- HfO2 in Pbca, (001) slab, thickness t = 5.1 Å: DFT (LDA) valence band maximum below the vacuum level 7.64 eV
- Sn2GeSSe5 in Cm, 2D sheet, 1L nanosheet: DFT-r2SCAN (remark: doubtful) valence band maximum below the vacuum level 6.29 eV
- monoclinic ZrO2 in P21/c, (010) surface, 10.4 Å film: DFT-PBE valence band maximum below the vacuum level 3.57 eV
- SnSSe in C2/m, sheet, 1 layer: rev-vdW-DF2 valence band maximum below the vacuum level 6.30 eV